formula, space group, system, method, result
SnSbCl, #156, P = 6 GPa, r²SCAN+D3(BJ), volume per atom 26.4 Å^3/atom
SnReSSe3, P3m1, -, PBE+D3(BJ), length of lattice vector a 3.514 Å; unit-cell parameter c 12.11 Å; density ρ 7.360 g/cc; mean NN distance 2.591 Å; shortest S nearest-neighbour distance 2.437 Å; longest center-to-vertex distance in the S coordination polyhedron 2.437 Å